Simulation summary

LuTaTc2 [Fm-3m] | r²SCAN | total magnetic moment per atom 0.00 μB/atom
Ni$_2$Y$_2$Ge [Immm] | r²SCAN | heat of formation -0.62 eV/atom
BiAuCaBa [P4/nmm] | r²SCAN | heat of formation -0.98 eV/atom
KFe2S3 [Cmcm] | r²SCAN | mass density 2.97 g/cm^3 | decomposition energy ΔE$_d$ (compound minus competing phases) -32 meV/atom | cohesive energy E$_c$ 4.08 eV/atom; vs experiment: density = 3.04 g/cm³ (rasvumite, from X-ray cell)
ScSeBr [R3m] | r²SCAN+rVV10 | mass density 4.19 g/cm^3 | decomposition energy ΔE$_d$ (compound minus competing phases) 45 meV/atom | cohesive energy E$_c$ 4.72 eV/atom
Pt$_5$K$_{10}$Cl$_{24}$ [P4/mmm] | HSEsol | volume 28.9 Å3/atom
lithium strontium vanadate (LiSrVO$_4$) [I$\bar{4}$] | r²SCAN | heat of formation -2.87 eV/atom
TmCuW2O8 [P-1] | HSE (remark: 4f levels left out) | calculated bandgap 2.46 eV
IrYSi [Pnma] | GGA-PBE | total magnetic moment per atom 0.00 μB/atom
ordered LiSe$_{0.75}$S$_{0.25}$ [Pmn2$_1$] | r²SCAN | volume 22.1 Å3/atom
RhRu$_3$Sr$_2$Si$_4$ [C222] | r²SCAN | mass density 6.32 g/cm^3 | decomposition energy ΔE$_d$ (compound minus competing phases) 0 meV/atom | cohesive energy E$_c$ 5.47 eV/atom | N(E$_F$) 0.57 per eV per atom
ScMoI2Br4 [Pmma] | r²SCAN+rVV10 | calculated bandgap 0.73 eV